First-principles data

At the rev-vdW-DF2 level, CH3Cl adsorbed on Si-terminated ZrSi2(021) (axes c < a < b) (remark: this method missed its lab check) shows an adsorption energy E_ads (negative = bound) of -0.47 eV and a formation energy E_f with respect to gaseous CH4, HCl and H2 of 0.38 eV.
At the HSE06 on r2SCAN geometries level, a Zn atom (neighbours O at 1.92, 1.98 and 1.99 Å; nearest metal Zn at 2.70 Å; 1.83 Å from the defect) at an O vacancy (charge +1; the missing O was bonded to 1 Ga and 2 Zn; nearest metals Ga at 1.8 Å, Zn at 1.8 Å, Zn at 1.8 Å, Zn at 3.1 Å and Zn at 3.4 Å) in amorphous GaZnO_x (Ga/Zn = 1/5) (remark: a learned potential made the glass; this form is never the stable one in HSE06) shows a l = 0 component of the spin population in the atom's PAW augmentation sphere of 0.012 electrons, a p spin population ρ_p inside the atom's PAW sphere of 0.011 electrons and an atomic d spin population ρ_d within the PAW radius of 0.016 electrons.
According to transition-state theory on HSE06-D3(BJ)//r2SCAN+rVV10, MoO2Cl2 adsorbed on a full inhibitor layer of trimethoxy(propyl)silane (bound by Si(nPr)(OMe)3 + H* → SiC5H13O2* + CH4O; 2.0 per nm²) on amorphous TiO2 with 4.1 OH per nm² (1.46 nm² cell, gas at 10 Pa) (remark: not checked against measurements; one patch of a glass that a learned potential made; with estimated vibrations) has a log10 of the equilibrium fractional coverage by the intact molecule at 400 °C, ignoring reactions of -1.9.
At the r2SCAN on r2SCAN+rVV10 geometries level, a Si atom (in Cl2H2NSi; bonded to N and 2 Cl, and to O of the surface) of the adsorbed product of the step O-SiCl3* + NH3 → O-SiCl2(NH2)* + HCl (earlier: SiCl4 binds at O-H and loses Cl as HCl) on (101) face of alpha-cristobalite SiO2 carrying 4.9 hydroxyls per square nanometre as single silanols (adsorbed at a surface density of 0.61 × 10¹⁴ per cm²) (remark: the product may have lower forms) shows an atoms-in-molecules (AIM) charge on Si in the ground state of 3.05 e, a Q_Bader of Si (final state, incl. core-hole charge) of 2.86 e and an adsorbate Bader electron gain in the core-hole state (overstates charge transfer) of 0.23.